Simulation summary

formula & symmetry & method & remark & result \\
\hline
AlRh & R$\bar{3}$m & r2SCAN & - & near-Fermi-level density of states (DOS, window half-width ≈ 0.4 eV) 0.325 states/eV per atom; Hill-averaged shear modulus G$_H$ 118.2 GPa; Hill Young's modulus E$_H$ 300.1 GPa; c$_{11}$ 377.1 GPa; c$_{12}$ 139.4 GPa; c$_{13}$ 134.1 GPa \\
Ca5Mg & P4/mmm & HSE06 & - & near-Fermi-level density of states (DOS, window half-width ≈ 0.4 eV) 0.821 states/eV per atom \\
HgSnMgPbTe$_4$ & P2/m & r2SCAN & - & near-Fermi-level density of states (DOS, window half-width ≈ 0.4 eV) 0.294 states/eV per atom; highest Γ-point phonon frequency of the simulation cell 187.7 cm⁻¹ \\
Ag$_2$PtPd & F222 & LDA & - & near-Fermi-level density of states (DOS, window half-width ≈ 0.4 eV) 0.822 states/eV per atom \\
PtSr$_2$I & P2$_1$/m & r2SCAN & - & near-Fermi-level density of states (DOS, window half-width ≈ 0.4 eV) 0.397 states/eV per atom; Hill-averaged shear modulus G$_H$ 16.30 GPa; Hill Young's modulus E$_H$ 41.83 GPa; Poisson's ratio (Voigt–Reuss–Hill average) 0.283; isotropic aggregate V$_P$ 2.933 km s⁻¹; isotropic aggregate V$_S$ 1.613 km s⁻¹ \\
Co$_2$Ta & P$\bar{1}$ & PBEsol & - & near-Fermi-level density of states (DOS, window half-width ≈ 0.4 eV) 0.878 states/eV per atom; spin polarization near the Fermi level -6.18 %; highest Γ-point phonon frequency of the simulation cell 261.8 cm⁻¹; maximum spin magnetic moment on a single atom 0.269 Bohr magnetons \\
ScGe & P2$_1$/m & WC & - & near-Fermi-level density of states (DOS, window half-width ≈ 0.4 eV) 0.524 states/eV per atom \\
AgCu$_4$ & C2/m & r2SCAN+rVV10+SOC & - & near-Fermi-level density of states (DOS, window half-width ≈ 0.4 eV) 0.286 states/eV per atom \\
RuV$_2$ & C2/m & r2SCAN & - & near-Fermi-level density of states (DOS, window half-width ≈ 0.4 eV) 0.746 states/eV per atom \\
Sc3SiO & P4/mbm & r2SCAN & - & near-Fermi-level density of states (DOS, window half-width ≈ 0.4 eV) 0.565 states/eV per atom \\
Pt$_3$S$_2$Se$_2$Te$_2$ & Cm & optB86b-vdW & - & near-Fermi-level density of states (DOS, window half-width ≈ 0.4 eV) 0.319 states/eV per atom \\
WCo3 & I4/mmm & PBEsol & - & near-Fermi-level density of states (DOS, window half-width ≈ 0.4 eV) 1.069 states/eV per atom; spin polarization near the Fermi level -18.18 %; highest Γ-point phonon frequency of the simulation cell 279.7 cm⁻¹; maximum spin magnetic moment on a single atom 0.935 Bohr magnetons \\
Pd$_5$NiHf$_3$Mg$_3$ & Cmm2 & r2SCAN & - & near-Fermi-level density of states (DOS, window half-width ≈ 0.4 eV) 0.532 states/eV per atom; highest Γ-point phonon frequency of the simulation cell 265.6 cm⁻¹; formation energy referenced to the P4/mmm phases of MgHfPd$_2$ and MgHfNi$_2$ 1.544 meV atom⁻¹ \\
In$_5$Mg$_3$Pt$_4$ & P$\bar{4}$3m & HSE06 & doubtful & near-Fermi-level density of states (DOS, window half-width ≈ 0.4 eV) 0.379 states/eV per atom; formation energy referenced to the Fm$\bar{3}$m phases of PtIn$_2$ and PtMg$_2$ -24.41 meV atom⁻¹ \\
Mg$_3$GeO & Imma & TPSS & - & near-Fermi-level density of states (DOS, window half-width ≈ 0.4 eV) 0.084 states/eV per atom \\
Ag$_3$CuMg$_2$Ca$_6$ & I4mm & r2SCAN & - & near-Fermi-level density of states (DOS, window half-width ≈ 0.4 eV) 0.692 states/eV per atom; highest Γ-point phonon frequency of the simulation cell 203.5 cm⁻¹; formation energy referenced to the P4/mmm phases of Ca$_3$MgAg$_2$ and Ca$_3$MgCu$_2$ 4.129 meV atom⁻¹ \\